When SrCaMg2F8 (space group I-4) is calculated with DFT-r2SCAN, the frequency of the highest polar LO mode is 601 cm-1.

We ran DFT-r2SCAN on spinel Lu2MgS4 (at 600 kelvin) and found that its phonon frequency at 50% of cumulative κ_lat (grain size 100 nm) is 49 cm-1 and its phonon frequency at 90% of cumulative κ_lat (grain size 100 nm) is 96 cm-1.